Calculated properties

According to r²SCAN, C4 Hf1 Nb1 Ta2 V2 in Pc, No. 7 (2/2 SL) has an average bond length from Nb to its 3 closest atoms of 2.144 Å and an average bond length from Hf to its 3 closest atoms of 2.203 Å.